Computed values

PBE gives BiZnO2I (P4mm) a magnetization M of 0.00 μ_B/atom.
HSE06 gives Cl6GeMnRb2 (Fm-3m) a site magnetic moment (max.) of 4.47 μB and a saturation magnetization of 0.00 T.